Simulation summary

Calculations on Fe₃RuTi₄ (P4/mmm) with SevenNet-0 (machine-learned potential) yield a volume of 13.3 Å³ per atom. Calculations on a neutral Al vacancy defect (site 3 of 3) in Al₃Ag₇ (P1) (30 atoms/cell) with DFT-PBEsol yield a DOS near EF (about ±0.4 eV) of 0.286 states/eV per atom. With DFT-PBEsol, we obtain for a (101̄0)-oriented slab of In₅NiY₃ (film thickness ~13 Å, plane indexed on the ordered lattice, Ga replacing the outermost In atoms) a nearest-neighbor distance averaged over all atoms of 2.813 angstrom, a thickness excluding van der Waals radii of 10.89 angstrom and a nearest-neighbour distance from a substitution site to the rest of the slab of 2.833 angstrom. Calculations on a neutral K vacancy defect in KB₂TaO₆ (Pmn2₁) (40-atom cell, μi = μi(pure element)) with r²SCAN+D3(BJ)-ATM yield a formation energy of 5.68 eV. With DFT-r2SCAN, we obtain for Bi on the Zr site in ZrSrGeO₅ (C2/c) (1 out of 4) a total magnetic moment per cell of 1 Bohr magnetons and a largest single-site spin moment (m_max) of 0.206 Bohr magnetons. With DFT-r2SCAN, we obtain for a neutral Nb-on-Fe antisite (site 2 of 3) in Ta2NbFe9 (R-3m) (36-atom cell, from the pure elements) a formation energy of 0.85 eV. With DFT-HSE06, we obtain for a (100)-oriented slab of AgBa₂ (thickness ~12 Å, Zn replacing the outermost Ag atoms) a calculated VBM–CBM gap of 0.00 eV. With DFT-HSE06, we obtain for a (100)-oriented surface of SnCa₂S₄ (Pbam) (7.0 Å thick film) a calculated VBM–CBM gap of 2.00 eV. In experiments on bulk SnCa2S4 (orthorhombic), the band gap is 2.32 eV. Calculations on a (112̄0)-oriented surface of ZnVSrF₆ (P312) (8.1 Å thick film) with DFT-r2SCAN yield a CBM depth below vacuum of 2.54 eV. Calculations on Al₂Ga₃N₃Sb₂ (Cm) with DFT-r2SCAN yield a DOS near EF (about ±0.4 eV) of 0.103 states/eV per atom. With PET-OMAD-S (machine-learned potential), we obtain for Mg on the Si site in epsilon-FeSi-type NiSi (1 out of 16) a substitution energy E_sub of -0.54 eV. With DFT-r2SCAN, we obtain for Al₂Mn (Fddd) a calculated VBM–CBM gap of 0.00 eV. With HSE06+D3(BJ), we obtain for an atomically thin sheet of Nb₂HfTe₆ (C2/m) (1 layer thick) a work function φ of 4.90 eV. With DFT-r2SCAN, we obtain for Ta on the Mo site (next to 4 S and 2 Se) in VMoS₃Se (P1) (1 out of 4) (remark: doubtful: it includes the strain energy of another functional's geometry) a substitution energy E_sub of -0.74 eV. Calculations on the (100) surface of Mg2LaPt2 (I4/mmm) (10.2 Å film) with DFT-HSE06 yield a work function φ of 3.48 eV. Calculations on a (100) film of WRh2Cu (about 8 Å thick ({110} on the underlying tetragonal axes), with Ni for the outermost Cu) with DFT-PBEsol yield a DOS near EF (about ±0.2 eV) of 1.105 states/eV per atom. With DFT-PBEsol, we obtain for neutral C in an interstitial position in Al₅InBa₅ (P6̄m2) (33 atoms/cell) a DOS near EF (about ±0.4 eV) of 0.668 states/eV per atom. Calculations on a (101̄0)-oriented surface of PtHf₆Se₂ (P6̄2m) (6.4 Å thick film) with DFT-HSE06 yield a work function φ of 3.83 eV. With r²SCAN+SOC, we obtain for HfBaSe₃ (Cmcm) a calculated Eg (direct) of 0.747 eV. With DFT-r2SCAN, we obtain for W on the Hg site in zinc-blende HgSe (1 out of 16) a substitution energy E_sub of 2.28 eV. Calculations on SrBa₃Si₈ (P3̄m1) with DFT (LDA) yield a heat of formation of -0.50 eV atom⁻¹. Calculations on a (112̄0)-oriented surface of NiPdFeMn (P3m1) (6.4 Å thick film) with DFT-PBEsol (remark: doubtful) yield a DOS near EF (about ±0.2 eV) of 1.243 states/eV per atom, a spin polarisation of the electronic states near the Fermi level of -29.83 % and a largest single-site spin moment (m_max) of 3.414 Bohr magnetons. With DFT-PBEsol, we obtain for SnPd₅ (R32) a DOS near EF (about ±0.4 eV) of 0.756 states/eV per atom, a GH of 51.84 GPa, a Hill Young's modulus EH of 142.4 GPa, a single-crystal elastic constant C11 of 271.3 GPa, a single-crystal elastic constant C12 of 167.1 GPa and a single-crystal elastic constant C13 of 131.4 GPa. Calculations on Al₂PtRh (P4/mmm) with SCAN yield a volume of 13.4 Å³ per atom.